Simulation summary

DFT-PBEsol gives monoclinic ZrSnSi2CGe3 (Cm, no. 8) (remark: without LO-TO splitting) a highest Γ-point phonon frequency of 708 cm^-1.
DFT-PBEsol gives orthorhombic CdZr3N (Pmmm, no. 47) (remark: without LO-TO splitting) a highest Γ-point phonon frequency of 583 cm^-1.
DFT (LDA) predicts that monoclinic hafnium triselenide (P2_1/m, no. 11) has a calculated band gap of 0.19 eV. As measured, HfSe3 (P21/m) has an optical gap of 1.02 eV (ZrSe3 type, diffuse reflectance spectroscopy).
PBE0 predicts that monoclinic La2LuAlO6 (P2_1/c, no. 14) (in the La2LuScO6 lattice) has a calculated smallest direct gap of 6.861 eV.